DFT results

AgIn2AsTe2 (I-4m2) by HSE12s -> conduction-band effective mass 0.06 m_0
ZnCdMg$_2$S$_4$ (P$\bar{4}$2m) by DSH -> calculated minimum vertical band gap 4.197 eV
Pb$_6$S$_2$Te$_3$Se (Cm) by hybrid DFT (HSE06) -> volume 31.0 Å^3/atom
ScLaP$_2$ (R$\bar{3}$m) by hybrid DFT (HSE06) -> N(E) within ~0.2 eV of E$_F$ 0.056 states/eV per atom
Al$_2$InPAs$_2$ (Imm2), at 0.5 GPa by DFT-PBEsol -> lowest zone-center optical phonon frequency (negative if imaginary) 74.13 cm^-1, lattice thermal conductivity (κ$_{xx}$ + κ$_{yy}$ + κ$_{zz}$)/3 at room temperature 22.65 W/(m K), orientation-averaged phonon thermal conductivity at room temperature for isotopically pure material 22.70 W/(m K)
PtPd2Al (Fmmm) by r2SCAN+SOC -> volume 14.6 Å^3/atom
Cs$_5$F$_4$Cl (C2/m) by PET-MAD-S 1.6 (machine-learned potential) -> volume 29.9 Å^3/atom
ThCr2Si2-type SrCo2Si2 (I4/mmm), +1% biaxial strain in the (001) plane by DFT (LDA) -> volume 15.7 Å^3/atom